First-principles data

| formula | symmetry | system | method | result |
|---|---|---|---|---|
| HfSc5N6 | C2/m, No. 12 | - | PET-OMat-S (machine-learned potential) | formation energy per atom -2.01 eV/atom |
| CdSiN2 | R-3m, No. 166 | on the lattice of CdCN2 | revTPSS | calculated energy band gap 0.00 eV |
| Cu6LuN8 | Fm-3m, No. 225 | - | GGA-PBEsol | electronic DOS in a window of about ±0.4 eV centered on the Fermi energy 0.532 states/eV per atom; near-EF spin polarization 4.13 %; polycrystalline shear modulus in the Voigt-Reuss-Hill approximation 22.53 GPa; Hill Young's modulus EH 64.35 GPa; C11 167.5 GPa; C12 140.2 GPa |
| Au7AgCuSn3 | Imm2 | - | r²SCAN | distance from copper to the furthest atom in its first coordination sphere 2.984 Å |